Simulation summary

Within DFT (r2SCAN), a neutral F vacancy in InMnVF6 (P312) (27-atom cell) is found to have a net spin moment of the cell of 22 μB and a largest spin moment on one atom of 4.407 μB.
A neutral Mn vacancy in Mn3Ir (Pm-3m) (32-atom cell, Mn-rich) was studied in DFT-PBEsol (remark: doubtful), where its formation energy equals 0.51 eV.
The (11-20) face of ordered Sr0.5Ca0.5Si2 (P-3m1, trigonal) (5.9 Å thick layer) was studied in HSEsol (remark: doubtful: this k-mesh is coarse for a metal), where its work function equals 3.87 eV.
Within DFT (r2SCAN), the neutral antimony vacancy (VSb) (8-fold site) in LaMgSb2 (P4/nmm, tetragonal) (supercell of 64 atoms) is found to have a mean outward shift of the defect site's first shell of neighbours of -0.009 Å and a largest shift of a host atom of 0.070 Å.
The (001) face of SnZr2 (I4/mmm, tetragonal) (14.3 Å thick layer) was studied in GAM, where its computed band gap equals 0.00 eV.
A neutral O interstitial in Ca5Mg (P4/mmm) (24-atom cell, Ca-rich) was studied in TM (remark: doubtful: it includes the strain energy of another functional's geometry), where its formation energy equals -5.32 eV.
The (100) surface of Sr2ZnNAs (P21/m) (19.5 Å film) was studied in HSE12s, where its computed smallest direct gap equals 1.086 eV.
Within PBEsol+DMFT, Mn5Te6 (R-3, rhombohedral) is found to have a computed band gap of 0.00 eV.
Within DFT-PBEsol, S substituting for N (next to 1 In, 2 Sc and 3 Y) in Y3Sc3In2N8 (P2/m) (1 in 16) is found to have a computed widest gap near the Fermi level of 0.723 eV and a computed gap between filled and empty levels of 0.000 eV.
The (101) face of Zn4Ir2Ca (I4/mmm, tetragonal) (12.3 Å thick layer) was studied in DFT (r2SCAN), where its mean distance to the nearest neighbour equals 2.540 Å, its distance between the film's outermost nuclei equals 10.94 Å and its shortest distance between two atoms equals 2.460 Å.
ordered Fe3Sn0.5Si0.5 (P4/mmm, tetragonal) was studied in DFT-PBEsol, where its lattice constant a equals 3.960 Å and its lattice constant c equals 5.990 Å.
Within DFT (r2SCAN), the (10-10) face of WV2 (P-3m1, trigonal) (14.7 Å thick layer) is found to have a work function of 3.91 eV.
The neutral arsenic vacancy (VAs) in ordered Ga0.75Al0.25P0.5As0.5 (Fmm2, orthorhombic) (supercell of 32 atoms) was studied in DFT (r2SCAN), where its mean outward shift of the defect site's first shell of neighbours equals -0.135 Å and its largest shift of a host atom equals 0.540 Å.
WMn2Si (P4/mmm) was studied in hybrid DFT (HSE06), where its computed gap between filled and empty levels equals 0.000 eV.
Within DFT (r2SCAN), ordered Hf0.25Zr0.75PdGe (Pm, monoclinic) is found to have a volume of 17.0 Å³/atom.
Within DFT (r2SCAN), Zr substituting for La in NaLa2FeO6 (R-3) (1 in 6) (remark: doubtful: the run may have ended in a false, metastable or unconverged electronic or spin state) is found to have a largest spin moment on one atom of 2.422 μB.